DFT results

With LAK on r2SCAN geometries, we obtain for an O atom (bonded to 2 In and 1 Ga; 3.84 Å from the defect) at interstitial H (charge -1; as a hydroxyl; nearest metals Ga at 2.7 Å, Zn at 2.7 Å, In at 2.9 Å, In at 2.9 Å and In at 3.1 Å) in amorphous phase of In-Ga-Zn-O with 2:2:1 cation stoichiometry (remark: such values missed their lab check; a learned potential made the glass; metals trap two of the electrons, and in HSE06 such forms are almost never as stable as charge +1) a ¹⁷O quadrupolar coupling constant C_Q of 4.69 MHz.

Calculations on the exchange reaction Al(CH<sub>3</sub>)<sub>2</sub>Cl(g) + SiH<sub>2</sub>Cl<sub>2</sub>(g) → AlH(CH<sub>3</sub>)Cl(g) + SiHCl<sub>2</sub>CH<sub>3</sub>(g) with transition-state theory with Eckart tunneling on ωB97M-V//ωB97X-D3(BJ) (remark: not checked against measurements) yield a log₁₀[k<sub>∞</sub>(100 °C)/(cm³ molec⁻¹ s⁻¹)] of -27.7, a log₁₀[k<sub>∞</sub>(200 °C)/(cm³ molec⁻¹ s⁻¹)] of -25.1, a log₁₀[k<sub>∞</sub>(300 °C)/(cm³ molec⁻¹ s⁻¹)] of -23.5 and a log₁₀[k<sub>∞</sub>(400 °C)/(cm³ molec⁻¹ s⁻¹)] of -22.3.

Calculations on a Ga atom (neighbours O at 1.82, 1.82 and 1.91 Å; nearest metal Ga at 3.13 Å; 1.73 Å from the defect) with the most spin in its sphere at an O vacancy (charge +1; the missing O was bonded to 3 Ga; nearest metals Ga at 1.7 Å, Ga at 2.0 Å, Ga at 2.1 Å, Ga at 2.8 Å and Ga at 3.4 Å) in amorphous phase of In-Ga-Zn-O with 1:4:1 cation stoichiometry with DFT (r2SCAN) (remark: not checked against measurements; a learned potential made the glass; this method's Ga and In couplings were 30 to 70% too small in two measured radicals; the isotropic part lacks core polarization; this form is never the stable one in HSE06) yield an isotropic ⁶⁹Ga hyperfine interaction A<sub>iso</sub> of 1987 MHz, a principal value of A(⁶⁹Ga) with the smallest magnitude of 1913 MHz, a principal ⁶⁹Ga hyperfine coupling constant of intermediate magnitude of 1916 MHz and a principal ⁶⁹Ga HFCC (largest in magnitude) of 2132 MHz.

Calculations on gaseous FeCl2(CO)⁺ (sextet, cation of: carbonyldichloroiron) with ωB97X-D3(BJ) yield a Hirshfeld atomic charge of Fe of 0.67 e, a Hirshfeld charge on each Cl atom of 0.01 e, a Hirshfeld partial charge on the carbonyl (CO) ligand of 0.31 e, a Hirshfeld N<sub>α</sub> − N<sub>β</sub> for the Fe atom of 4.03, a Hirshfeld spin population on each Cl atom of 0.45 and an unpaired spin population on the carbon monoxide ligand from Hirshfeld analysis of 0.08.

With scalar-relativistic r2SCAN, we obtain for a single gas-phase pair of neutral Br and Pd atoms (zero of energy at infinitely separated atoms, lowest electronic state obtained) (remark: not checked against measurements) a potential energy of interaction with the atoms 0.7 Å apart of 772.3 eV, a potential energy of interaction with the atoms 0.8 Å apart of 476.5 eV, a potential energy of interaction with the atoms 0.9 Å apart of 293.9 eV, a potential energy of interaction with the atoms 1 Å apart of 179.7 eV, a potential energy of interaction with the atoms 1.1 Å apart of 110.6 eV and a potential energy of interaction with the atoms 1.2 Å apart of 68.55 eV.

Calculations on the CoSi(100) slab with one Ti atom substituted at the Si site 3.0 Å below its Co/Si-terminated surface with RPBE on rescaled rev-vdW-DF2 geometries (remark: the same calculation in rev-vdW-DF2 missed its lab check on pure metals) yield a segregation energy E<sub>seg</sub> with respect to the same type of site at a depth of 4.4 Å (negative if this site is favoured) of -0.03 eV.

With B3LYP-D4/C-PCM, we obtain for the second transition state in the aqueous cleavage of the Si-N bond of Si(NH2)3-N(SiH3)2 (a cluster model of silicon nitride) by H3PO4 with H3O⁺ (3 further explicit waters, etchant at 1 mol/L, its parts already together, associative path; at this point: H transfer) a Si–N(leaving group) distance of 1.726 Å and an abs(ν<sub>imag</sub>) of 963 cm^-1.

Calculations on Ce-doped wurtzite Zn<sub>0.67</sub>Mg<sub>0.33</sub>O with Ce on 2.08% of cation sites and charge-compensating vacancies on 2.08% of cation sites (unstressed, disorder represented by a single Zn<sub>30</sub>Mg<sub>16</sub>CeO<sub>48</sub> quasirandom cell) with r2SCAN+rVV10 (remark: not checked against measurements) yield a clamped static relative permittivity perpendicular to the c axis of 8.69 and a low-frequency dielectric constant for E ∥ c, clamped cell of 9.06.

Calculations on a surface O atom (bonded to Si, and to Al of the adsorbate; 0.3 Å below the adsorbate-free surface's top heavy atom) beside the adsorbed product of the step O-AlMe(OiPr)* + H2O → O-Al(OH)(OiPr)* + CH4 (earlier: AlMe2(OiPr) monomer binds at O-H and loses Me as CH4) on α-cristobalite SiO2(101) with 4.9 single silanols per nm² (coverage 0.61 per nm²) with r2SCAN on r2SCAN+rVV10 geometries (remark: the product may have lower forms) yield a ground-state q<sub>Bader</sub>(O) of -1.62 e and an O Bader charge (core-hole state, incl. hole charge) of -0.88 e.

Calculations on subsurface fluorine occupying an interstitial position in Ru(0001) (1.7 × 10¹⁴ F atoms/cm², most stable position in the 2.15–4.3 Å depth range) with rev-vdW-DF2 (remark: this method missed its lab check on pure metals) yield a fluorine incorporation energy for μ_F = E(HF) − ½ E(H<sub>2</sub>) (gas-phase references, negative if exothermic) of 5.97 eV and an energy with respect to surface-adsorbed F of 6.41 eV.

Calculations on a vacant Ta site at the Si-terminated (211) facet of Ta<sub>2</sub>Si (structure type CuAl<sub>2</sub>) (most stable of the surface-atom displacements tried in the original surface cell) with RPBE + transition-state theory with r2SCAN vibrations (remark: the same calculation in r2SCAN missed its lab check on pure metals' adatoms; a lower path may exist; a lower form of the defect may exist; uses lower magnetic states in which it wasn't relaxed; this form of the face wouldn't be stable in equilibrium) yield a decimal logarithm of the defect diffusivity in cm²/s for surface migration along [-111] at 300 °C of -37.0, a log₁₀ δD (surface mass transport, cm³/s, 100 °C, along [-111], stoichiometric) of -81.7, a log₁₀ δD (surface mass transport, cm³/s, 300 °C, along [-111], stoichiometric) of -56.6 and a log₁₀ δD (surface mass transport, cm³/s, 400 °C, along [-111], stoichiometric) of -49.7.

With scalar-relativistic CCSD(T), we obtain for the Fe–Fe pair (neutral atoms, isolated) (zero of energy at infinitely separated atoms, lowest electronic state obtained) (remark: not checked against measurements) a potential energy of interaction with the atoms 0.25 Å apart of 7371.2 eV, a potential energy of interaction with the atoms 0.3 Å apart of 4739.0 eV, a potential energy of interaction with the atoms 0.35 Å apart of 3217.8 eV, a potential energy of interaction with the atoms 0.4 Å apart of 2283.8 eV, a potential energy of interaction with the atoms 0.45 Å apart of 1596.7 eV and a potential energy of interaction with the atoms 0.5 Å apart of 1108.6 eV.

Calculations on AbA/BcB/CaC/AbA/BcB-stacked 5L WSe<sub>2</sub> (stacking notation starts at the bottom, capitals mark anions) with HSE06 on r2SCAN+rVV10 geometries (remark: not checked against measurements) yield a calculated bandgap of 1.62 eV.

Calculations on the wet-etch step in which aqueous OH⁻ breaks the Si-N bond of the SiCN cluster model Si(NH<sub>2</sub>)<sub>3</sub>-NHSi(CH<sub>3</sub>)<sub>3</sub> (3 additional explicit water molecules, 1 M etchant, associative mechanism) with ωB97M-V/SMD//B3LYP-D4 (remark: this method missed its lab check) yield an electronic energy change from the isolated reactants to the product complex of -87.7 kJ mol⁻¹.

With r2SCAN+rVV10, we obtain for the reaction Si-H* + RuO4 → Si-(RuO4·H)* on Si-H/NH-terminated β-Si<sub>3</sub>N<sub>4</sub>(0001) (6.0 and 6.0 nm⁻², respectively) (surface cell area 1.50 nm²) (remark: this method missed its lab check on barriers; an electron probably moves on adsorption) an E<sub>TS</sub> − E<sub>IS</sub>, with the adsorbed state as initial state (IS) of 0.37 eV.

With DFT (LDA), we obtain for rutile TiO<sub>2</sub> with 1 Al_Ti and 1 H_i per 8-f.u. cell (coherent (110) epitaxy on SnO<sub>2</sub>, most stable of the configurations tested, P1, ideal rutile setting with a ≤ b) (remark: not checked against measurements) a cell length a of 4.504 Å, a b-axis length of 4.568 Å, a unit-cell dimension c of 3.192 Å, a cell volume per formula unit of 32.74 Å3 and a max(abs(α − 90°), abs(β − 90°), abs(γ − 90°)) of 4.2 deg.